compound	system	method	remark	result
amorphous multicomponent oxide with In, Ga and Zn cations in a mole ratio of 1:3:2	Ga atom (neighbours O at 1.86, 1.87 and 1.89 Å; H at 1.60 Å; nearest metal Zn at 2.92 Å; 1.6 Å from the defect) at an O vacancy holding one H (charge -1; as H on metal; the missing O was bonded to 2 Ga and 2 Zn; nearest metals Ga at 1.8 Å, Zn at 2.2 Å, Ga at 2.4 Å, Zn at 3.3 Å and Ga at 3.6 Å)	r²SCAN	such values missed their lab check; a learned potential made the glass; metals trap two of the electrons, and in HSE06 such forms are almost never as stable as charge +1	quadrupole coupling C_Q of ⁷¹Ga 14.5 MHz; field-gradient asymmetry η 0.58
amorphous Ga-Zn oxide (Ga:Zn = 5:1)	Ga atom (bonded to 4 O at 1.81 to 1.93 Å), defect-free, quenched sample 3	LAK on r2SCAN geometries	such values missed their lab check; a learned potential made the glass; the sign means little, as η is near 1	quadrupole coupling C_Q of ⁷¹Ga 20.4 MHz
Ga-Zn-O in the amorphous phase (Ga:Zn at. ratio 2:1)	Ga atom (bonded to 4 O; 3.94 Å from the defect) at an O vacancy (charge 0; the missing O was bonded to 2 Ga and 1 Zn; nearest metals Ga at 1.4 Å, Ga at 1.7 Å, Zn at 2.1 Å, Ga at 3.5 Å and Ga at 3.8 Å)	LAK on r2SCAN geometries	such values missed their lab check; a learned potential made the glass	quadrupole coupling C_Q of ⁷¹Ga 24.6 MHz
amorphous Ga2O3	Ga atom (bonded to 4 O at 1.82 to 1.90 Å) (the lower in coupling of 2 such), defect-free, quenched sample 8	LAK on r2SCAN geometries	such values missed their lab check; a learned potential made the glass; the sign means little, as η is near 1	quadrupole coupling C_Q of ⁷¹Ga -16.4 MHz
amorphous multicomponent oxide with In, Ga and Zn cations in a mole ratio of 1:1:2	Ga atom (bonded to 5 O at 1.87 to 2.06 Å), non-defective cell, melt-quench realization 8	LAK on r2SCAN geometries	such values missed their lab check; a learned potential made the glass	quadrupole coupling C_Q of ⁷¹Ga -5.0 MHz
underdense amorphous InGaZnO₄ of density 5.53 g/cm³	Ga atom (bonded to 4 O; 3.90 Å from the defect) at an O vacancy with one H 2.7 Å away (charge -1; as H on metal; the missing O was bonded to 2 In and 1 Zn; the metals nearest to the vacant site are Zn at 1.7 Å, In at 1.7 Å, In at 2.3 Å, Zn at 3.2 Å and In at 3.3 Å)	r²SCAN	such values missed their lab check; a learned potential made the glass; metals trap two of the electrons, and in HSE06 such forms are almost never as stable as charge +1	quadrupole coupling C_Q of ⁷¹Ga -14.4 MHz; field-gradient asymmetry η 0.76
amorphous In-Ga oxide (In:Ga = 1:5)	Ga atom (bonded to 5 O; 3.78 Å from the defect) at an O vacancy holding one H (charge -1; as H on metal; the missing O was bonded to 3 Ga; nearest metals Ga at 1.8 Å, Ga at 1.8 Å, Ga at 2.6 Å, Ga at 3.4 Å and Ga at 3.5 Å)	r²SCAN	such values missed their lab check; a learned potential made the glass; metals trap two of the electrons, and in HSE06 such forms are almost never as stable as charge +1; includes a lasting rearrangement of the glass	quadrupole coupling C_Q of ⁷¹Ga -16.7 MHz; field-gradient asymmetry η 0.67
Ga-Zn-O in the amorphous phase (Ga:Zn at. ratio 1:1)	Ga atom (bonded to 4 O at 1.80 to 1.90 Å), non-defective cell, melt-quench realization 8	LAK on r2SCAN geometries	such values missed their lab check; a learned potential made the glass	quadrupole coupling C_Q of ⁷¹Ga 21.0 MHz
Ga-Zn-O in the amorphous phase (Ga:Zn at. ratio 1:2)	Ga atom (bonded to 4 O at 1.84 to 1.91 Å), non-defective cell, melt-quench realization 6	LAK on r2SCAN geometries	such values missed their lab check; a learned potential made the glass	quadrupole coupling C_Q of ⁷¹Ga 14.6 MHz
amorphous In-Ga-Zn oxide (In:Ga:Zn = 1:2:1)	Ga atom (bonded to 4 O; 2.55 Å from the defect) at interstitial H (charge -1; as H on metal; nearest metals Zn at 1.7 Å, Ga at 1.9 Å, Zn at 2.4 Å, Ga at 2.5 Å and In at 3.4 Å)	r²SCAN	such values missed their lab check; a learned potential made the glass; usually not the lowest form at this charge	quadrupole coupling C_Q of ⁷¹Ga 17.1 MHz; field-gradient asymmetry η 0.84
amorphous In-Ga oxide (In:Ga = 1:2)	Ga atom (bonded to 5 O; 3.48 Å from the defect) at an O vacancy holding one H (charge -1; as H on metal; the missing O was bonded to 1 In and 3 Ga; nearest metals Ga at 1.7 Å, Ga at 1.9 Å, Ga at 2.2 Å, In at 2.5 Å and Ga at 3.4 Å)	HSE06 on r2SCAN geometries	such values missed their lab check; a learned potential made the glass; it may ionize in a larger cell; metals trap two of the electrons, and in HSE06 such forms are almost never as stable as charge +1	quadrupole coupling C_Q of ⁷¹Ga 20.3 MHz
Ga-Zn-O in the amorphous phase (Ga:Zn at. ratio 1:5)	Ga atom (bonded to 4 O at 1.84 to 1.86 Å), non-defective cell, melt-quench realization 3	r2SCAN with semicore states	such values missed their lab check; a learned potential made the glass	quadrupole coupling C_Q of ⁷¹Ga 14.7 MHz
amorphous multicomponent oxide with In, Ga and Zn cations in a mole ratio of 1:4:1	Ga atom (bonded to 4 O; 3.84 Å from the defect) at an O vacancy holding two H (charge +2; as one H on metal and a hydroxyl; the missing O was bonded to 2 Ga and 1 Zn; nearest metals Ga at 1.8 Å, Ga at 1.9 Å, Zn at 2.6 Å, Ga at 2.9 Å and Ga at 3.7 Å)	HSE06 on r2SCAN geometries	such values missed their lab check; a learned potential made the glass	quadrupole coupling C_Q of ⁷¹Ga 22.0 MHz
amorphous In-Ga oxide (In:Ga = 1:1)	Ga atom (bonded to 4 O; 3.42 Å from the defect) at an O vacancy holding two H (charge +2; as one H on metal and a hydroxyl; the missing O was bonded to 2 In and 2 Ga; nearest metals Ga at 2.0 Å, In at 2.3 Å, Ga at 2.3 Å, In at 3.0 Å and In at 3.3 Å)	HSE06 on r2SCAN geometries	such values missed their lab check; a learned potential made the glass	quadrupole coupling C_Q of ⁷¹Ga -16.8 MHz
amorphous In-Ga-Zn oxide (In:Ga:Zn = 3:2:1)	Ga atom (bonded to 4 O; 3.49 Å from the defect) at interstitial H (charge -1; as H on metal; nearest metals Ga at 1.6 Å, Ga at 2.9 Å, In at 3.0 Å, Zn at 3.5 Å and Ga at 3.5 Å)	LAK on r2SCAN geometries	such values missed their lab check; a learned potential made the glass; usually not the lowest form at this charge	quadrupole coupling C_Q of ⁷¹Ga 18.2 MHz
amorphous In-Ga oxide (In:Ga = 3:1)	Ga atom (bonded to 4 O; 3.94 Å from the defect) at an O vacancy (charge 0; the missing O was bonded to 2 In and 2 Ga; nearest metals Ga at 1.7 Å, In at 2.3 Å, Ga at 2.4 Å, In at 2.5 Å and Ga at 3.5 Å)	r²SCAN	such values missed their lab check; a learned potential made the glass; the structure isn't a minimum in HSE06; it may ionize in a larger cell	quadrupole coupling C_Q of ⁷¹Ga 22.3 MHz; field-gradient asymmetry η 0.30
amorphous multicomponent oxide with In, Ga and Zn cations in a mole ratio of 2:1:1	Ga atom (bonded to 5 O; 3.97 Å from the defect) at an O vacancy with one H 3.4 Å away (charge -1; as H on metal; the missing O was bonded to 3 In and 1 Zn; the metals nearest to the vacant site are Ga at 1.6 Å, In at 1.7 Å, In at 2.4 Å, Zn at 3.0 Å and In at 3.6 Å)	r²SCAN	such values missed their lab check; a learned potential made the glass; metals trap two of the electrons, and in HSE06 such forms are almost never as stable as charge +1; the sign means little, as η is near 1	quadrupole coupling C_Q of ⁷¹Ga -9.4 MHz; field-gradient asymmetry η 0.97
amorphous multicomponent oxide with In, Ga and Zn cations in a mole ratio of 2:3:1	Ga atom (bonded to 4 O at 1.80 to 1.90 Å), non-defective cell, melt-quench realization 8	LAK on r2SCAN geometries	such values missed their lab check; a learned potential made the glass; the sign means little, as η is near 1	quadrupole coupling C_Q of ⁷¹Ga 13.9 MHz
amorphous In-Ga-Zn oxide (In:Ga:Zn = 10:1:1)	Ga atom (bonded to 4 O; 2.31 Å from the defect) at interstitial H (charge -1; as H on metal; nearest metals In at 1.9 Å, In at 2.1 Å, Ga at 2.3 Å, Ga at 2.6 Å and In at 2.8 Å)	HSE06 on r2SCAN geometries	such values missed their lab check; a learned potential made the glass; usually not the lowest form at this charge	quadrupole coupling C_Q of ⁷¹Ga 14.9 MHz
In-Ga-O in the amorphous phase (In:Ga at. ratio 2:1)	Ga atom (bonded to 4 O; 3.47 Å from the defect) at an O vacancy (charge +2; the missing O was bonded to 4 In; nearest metals In at 1.8 Å, In at 2.3 Å, In at 2.5 Å, In at 2.8 Å and Ga at 3.5 Å)	HSE06 on r2SCAN geometries	such values missed their lab check; a learned potential made the glass; includes a lasting rearrangement of the glass	quadrupole coupling C_Q of ⁷¹Ga -10.6 MHz
amorphous multicomponent oxide with In, Ga and Zn cations in a mole ratio of 3:1:1	Ga atom (bonded to 5 O at 1.85 to 2.01 Å), non-defective cell, melt-quench realization 8	r2SCAN with semicore states	such values missed their lab check; a learned potential made the glass; the sign means little, as η is near 1	quadrupole coupling C_Q of ⁷¹Ga 24.1 MHz